When neutral antisite W on the Zr sublattice in cubic HfZrW4 (F-43m) (24-atom supercell, referenced to the pure elements) is calculated with optB88-vdW (remark: doubtful: it includes the strain energy of another functional's geometry), the defect formation energy is 1.65 eV.
We ran DFT (PBEsol) on a neutral Al-site vacancy (4-fold site) in monoclinic Al4SnO8 (C2/m) (39-atom supercell, referenced to the pure elements) and found that its defect formation energy is 12.33 eV.
We ran DFT (PBE) on a neutral B interstitial in hexagonal Pt2Sn3 (P63/mmc) (in the tin-rich limit, using a cell of 30 atoms) (remark: doubtful: it includes the strain energy of another functional's geometry) and found that its defect formation energy is 2.77 eV.
We ran DFT (PBE) on a neutral Ta-site vacancy (4-fold site) in orthorhombic Ta5Ge3 (Fmmm) (in the tantalum-rich limit, using a cell of 32 atoms) and found that its defect formation energy is 1.38 eV.
When neutral antisite Ge on the Si sublattice (site 1 of 2) in tetragonal GeSi5N8 (I-4) (28-atom supercell, referenced to the pure elements) is calculated with SevenNet-0+D3(BJ) (machine-learned potential), the defect formation energy is 2.43 eV.
We ran DFT (PBEsol) on a neutral Ir vacancy in CuIrAl (Pmmm) (24-atom cell, from the pure elements) and found that its defect formation energy is 2.29 eV.
When a neutral N-site vacancy in epsilon-tantalum nitride (P-62m) (in the tantalum-rich limit, using a cell of 36 atoms) is calculated with DFT (PBE), the defect formation energy is 0.94 eV.
We ran DFT (PBE) on a neutral Si-site vacancy (next to 3 Mo, 5 Si and 2 W) in orthorhombic WMoSi4 (Cmmm) (36-atom supercell, referenced to the pure elements) and found that its defect formation energy is 2.71 eV.
We ran vdW-DF on a neutral Mo vacancy (next to 4 Ag, 4 Ir, 1 Mo and 3 W) in W4Mo2Ir3Ag3 (Pm) (24-atom cell, from the pure elements) (remark: doubtful: it includes the strain energy of another functional's geometry) and found that its defect formation energy is 1.24 eV.
When a neutral Nb-site vacancy (site 2 of 2) in orthorhombic Nb2WMoSe8 (Pmm2) (24-atom supercell, referenced to the pure elements) is calculated with optB88-vdW (remark: doubtful: it includes the strain energy of another functional's geometry), the defect formation energy is 4.76 eV.
We ran MACE-MPA-0 (machine-learned potential) on neutral antisite Cd on the Zn sublattice (site 2 of 2) in monoclinic Mg2CdZnO4 (Cm) (32-atom supercell, referenced to the pure elements) and found that its defect formation energy is 0.77 eV.
We ran DFT (PBE) on a neutral O vacancy (site 4 of 8) in HfZr2TiO8 (Pm) (24-atom cell, from the pure elements) and found that its defect formation energy is 5.45 eV.
We ran r2SCAN+rVV10 on a neutral Sb-site vacancy (6-fold site) in triclinic Sb4S3Te3 (P-1) (30-atom supercell, referenced to the pure elements) (remark: doubtful: it includes the strain energy of another functional's geometry) and found that its defect formation energy is 0.54 eV.
We ran WC on a neutral O vacancy (site 6 of 6) in Hf3ZrO8 (Pmm2) (24-atom cell, from the pure elements) (remark: doubtful: it includes the strain energy of another functional's geometry) and found that its defect formation energy is 6.50 eV.
We ran MACE-MPA-0 (machine-learned potential) on a neutral N-site vacancy (site 2 of 2) in beta-silicon nitride (in the nitrogen-rich limit, using a cell of 28 atoms) and found that its defect formation energy is 4.79 eV.
We ran r2SCAN meta-GGA on a neutral O vacancy (5-fold site) in CaIrO3 (Cmcm) (30-atom cell, from the pure elements) (remark: doubtful: it includes the strain energy of another functional's geometry) and found that its defect formation energy is 3.53 eV.
When neutral antisite Nb on the Si sublattice (next to 1 Mo, 3 Nb, 9 Si and 1 Ta) in monoclinic TaNbMoSi6 (P2) (36-atom supercell, referenced to the pure elements) is calculated with PET-OMAD-S (machine-learned potential), the defect formation energy is 1.83 eV.
When a neutral B vacancy in NdB6 (Pm-3m) (28-atom cell, B-rich) is calculated with MACE-MPA-0 (machine-learned potential), the defect formation energy is 2.49 eV.
We ran DFT (PBEsol) on a neutral N vacancy (site 8 of 8) in Ge2SiN4 (Pm) (28-atom cell, from the pure elements) and found that its defect formation energy is 2.50 eV.
We ran PET-MAD-S 1.6+D3(BJ) (machine-learned potential) on a neutral Te-site vacancy in tetragonal TeSe2 (P43212) (in the selenium-rich limit, using a cell of 24 atoms) and found that its defect formation energy is 0.86 eV.
When a neutral Zn-site vacancy in orthorhombic MgZnO2 (Cmmm) (32-atom supercell, referenced to the pure elements) is calculated with r2SCAN meta-GGA (remark: doubtful: it includes the strain energy of another functional's geometry), the defect formation energy is 6.50 eV.
We ran PET-OMat-S+D3(BJ) (machine-learned potential) on a neutral N interstitial in orthorhombic YScIn2N4 (Pmmm) (32-atom supercell, referenced to the pure elements) and found that its defect formation energy is 2.20 eV.
When a neutral Sn vacancy in Sn2SSe (R-3m) (28-atom cell, from the pure elements) is calculated with r2SCAN meta-GGA (remark: doubtful: it includes the strain energy of another functional's geometry), the defect formation energy is 0.28 eV.
We ran DFT (PBE) on neutral antisite Ga on the Sb sublattice (next to 1 Al and 3 Ga) in trigonal GaAl2Sb3 (P3m1) (24-atom supercell, referenced to the pure elements) and found that its defect formation energy is 1.23 eV.
We ran AM05 on a neutral O interstitial in wurtzite cadmium oxide (P63mc) (-1% biaxial (0001) strain, 36-atom supercell, Cd-rich conditions) (remark: doubtful: it includes the strain energy of another functional's geometry) and found that its defect formation energy is 3.43 eV.
When a neutral N-site vacancy (site 2 of 2) in trigonal TiMoN (P31m) (27-atom supercell, referenced to the pure elements) is calculated with PET-MAD-S 1.6 (machine-learned potential), the defect formation energy is 3.77 eV.
We ran DFT (PBEsol) on the neutral vacancy (site 1 of 2) in R8 silicon (R-3) (32-atom supercell, referenced to the pure elements) (remark: doubtful: it includes the strain energy of another functional's geometry) and found that its defect formation energy is 2.57 eV.
We ran r2SCAN meta-GGA on a neutral Si-site vacancy (next to 3 Ge, 2 Si, 1 Ta and 4 W) in monoclinic Ta2W3Ge5Si5 (Cm) (45-atom supercell, referenced to the pure elements) and found that its defect formation energy is 2.14 eV.
When a neutral H interstitial in WMoSe4 (P-6m2) (24-atom cell, from the pure elements) is calculated with MACE-MPA-0+D3(BJ) (machine-learned potential), the defect formation energy is 0.55 eV.
We ran PET-OMat-S (machine-learned potential) on a neutral P-site vacancy in orthorhombic Au2PbP2 (Cmcm) (30-atom supercell, referenced to the pure elements) and found that its defect formation energy is 1.71 eV.
When neutral antisite Sb on the Te sublattice (site 2 of 5) in monoclinic BiSb3SeTe5 (Cm) (30-atom supercell, referenced to the pure elements) is calculated with PBE+D3(BJ), the defect formation energy is 0.69 eV.
We ran TPSS on a neutral O-site vacancy in orthorhombic AuCuO (Cmme) (24-atom supercell, referenced to the pure elements) (remark: doubtful: it includes the strain energy of another functional's geometry) and found that its defect formation energy is 0.95 eV.